Calculations on a surface Zr atom (bonded to 6 O, and to Cl of the adsorbate; 1.7 Å below the adsorbate-free surface's top heavy atom) beside reacted HfCp2Cl2 (split into C10H10ClHf (on O) and Cl (on Zr)) on hydroxylated monoclinic ZrO2(-111), with 4.5 bridging OH per nm² (coverage 0.75 per nm²) with r2SCAN+rVV10 (remark: other products may be lower) yield a shortest bond length Zr-O of 2.08 Å, a longest bond length Zr-O of 2.31 Å and a bond length Zr-Cl (to the adsorbate) of 2.56 Å.